| Formula | System | Functional | Remark | Result |
|---|---|---|---|---|
| ferroelectric Pca2_1 Hf0.5Zr0.5O2(111) film sandwiched between Ru(0001) electrodes under short-circuit conditions | 6 cation planes thick, ordered alloy, hcp Ru strained to fit the film, abrupt single-domain model, polarization counted from cubic fluorite, with Sc in place of all the outermost cations and 1/2 O removed for each outermost cation at its top interface, polarized toward the top interface, planes counted from the interface that the polarization points away from | r2SCAN+rVV10 | not checked against measurements | out-of-plane polar shift between the cation and anion sublattices at cation layer 1 0.16 angstrom; out-of-plane polar shift between the cation and anion sublattices at cation layer 2 0.19 angstrom; out-of-plane polar shift between the cation and anion sublattices at cation layer 3 0.18 angstrom; out-of-plane polar shift between the cation and anion sublattices at cation layer 4 0.18 angstrom; out-of-plane polar shift between the cation and anion sublattices at cation layer 5 0.18 angstrom |
| a shorted capacitor of wurtzite GaN (0001) between IrO2-ended SrIrO3(001) electrodes | 8 cation planes thick, cubic perovskite SrIrO3 strained to fit the film, single domain, planes counted from the interface that the polarization points away from | r2SCAN+rVV10 | not checked against measurements; an electrode reconstructed; an interface reacted | out-of-plane polar shift between the cation and anion sublattices at cation layer 1 0.73 angstrom; out-of-plane polar shift between the cation and anion sublattices at cation layer 2 0.63 angstrom; out-of-plane polar shift between the cation and anion sublattices at cation layer 3 0.63 angstrom; out-of-plane polar shift between the cation and anion sublattices at cation layer 4 0.63 angstrom; out-of-plane polar shift between the cation and anion sublattices at cation layer 5 0.64 angstrom; out-of-plane polar shift between the cation and anion sublattices at cation layer 6 0.64 angstrom |
| wurtzite Al0.67Sc0.33N(0001) capacitor with short-circuited Mo(110) electrodes | 8 cation planes thick, ordered alloy with zigzag chains of the rarer cation, bcc Mo strained to fit the film, abrupt single-domain model, with Ta in place of the metal of the electrode's first plane at its top interface, polarized away from the top interface, planes counted from the interface that the polarization points away from | r2SCAN+rVV10 | not checked against measurements | out-of-plane polar shift between the cation and anion sublattices at cation layer 1 0.56 angstrom; out-of-plane polar shift between the cation and anion sublattices at cation layer 2 0.52 angstrom; out-of-plane polar shift between the cation and anion sublattices at cation layer 3 0.53 angstrom; out-of-plane polar shift between the cation and anion sublattices at cation layer 4 0.53 angstrom; out-of-plane polar shift between the cation and anion sublattices at cation layer 5 0.53 angstrom; out-of-plane polar shift between the cation and anion sublattices at cation layer 6 0.53 angstrom |
| shorted Al0.75Y0.25N thin-film capacitor (wurtzite structure, (0001) orientation) with ZrB2(0001) electrodes terminated by boron | t = 8 cation planes, ordered alloy with the scarcer cation in zigzag chains, ZrB2 (AlB2 structure) with in-plane lattice set to the film's, abrupt interfaces, single ferroelectric domain, plane index counted from the interface P is directed away from | r2SCAN+rVV10 | not checked against measurements; the electrode is strained by up to 5.6% | out-of-plane polar shift between the cation and anion sublattices at cation layer 1 0.52 angstrom; out-of-plane polar shift between the cation and anion sublattices at cation layer 2 0.61 angstrom; out-of-plane polar shift between the cation and anion sublattices at cation layer 3 0.60 angstrom; out-of-plane polar shift between the cation and anion sublattices at cation layer 4 0.59 angstrom; out-of-plane polar shift between the cation and anion sublattices at cation layer 5 0.60 angstrom; out-of-plane polar shift between the cation and anion sublattices at cation layer 6 0.60 angstrom |